Computed values

We ran r2SCAN, with independent particles on Pd₄Sc₃ (R3̄) (gap: HSE06, wavelength: 275, period: 100, width: 30, height: 150) and found that its real part of the film's complex refractive index at 275 nm is 2.49 and its k (film, λ = 275 nm) is 2.49.